First-principles data

Formula	Case	Functional	Remark	Isotropic hyperfine coupling constant a_iso for ¹¹⁵In [MHz]	¹¹⁵In anisotropic HF coupling A_aniso (A∥ = A_iso + 2A_aniso) [MHz]
bixbyite indium oxide	Ni substituting for In, charge 0, spin 1/2, on the In site with 6 O at a mean 2.18 Å, about Ci symmetry, nucleus: In with 6 O at 2.11 to 2.25 Å, 3.79 Å from the atom with the most spin, mean of 2 alike	hybrid DFT (HSE06)	the isotropic part lacks core polarization	22.0	-0.19